Calculated properties

α-cristobalite SiO2(101) slab terminated by 2.4 Me3SiO and 2.4 OH groups per nm² of surface, P atom (in a molecule with no bond to the surface; bonded to 3 O and C) of intact adsorbed BuPO3H2, coverage 0.61 per nm² by PBEsol ΔSCF on r2SCAN+rVV10 geometries (remark: its lab check passed, but had no case like this; one of several forms of this termination) → P 2p3/2 core-level binding energy (CLBE, from the surface's pre-adsorption vacuum level, aligned to one measured peak) 137.95 eV
TiO2(001) (anatase, hydroxylated, terminal OH at 4.7 nm⁻²), P atom (bonded to 3 O and C) of intact adsorbed BuPO3H2, coverage 0.78 per nm² by r2SCAN ΔSCF on r2SCAN+rVV10 geometries (remark: its lab check passed, but had no case like this; the real surface's full reconstruction is left out) → P 2p3/2 core-level binding energy (CLBE, from the surface's pre-adsorption vacuum level, aligned to one measured peak) 139.16 eV
bare Cu(111), P atom (bonded to O and 3 Cl) of intact adsorbed POCl3, coverage 1.14 per nm² by RPBE ΔSCF on r2SCAN+rVV10 geometries (remark: its lab check passed, but had no case like this; at best metastable, as a reacted form is lower) → P 2p3/2 core-level binding energy relative to EF (calibrated against one experimental peak) 133.38 eV
SiO2-on-silicon system with (001) substrate orientation, added P atom (bonded to 3 Si at 2.22 to 2.28 Å; 3.9 Å into the Si from the interface) at P on Si's site with added H (charge 0; 3.2 Å into the Si from the interface) in a stack by HSE06 ΔSCF (remark: atoms' shifts narrowly missed their lab check; one small model of the interface) → P 2p3/2 BE (vs. Si VBM, calibrated to one measured peak) 128.20 eV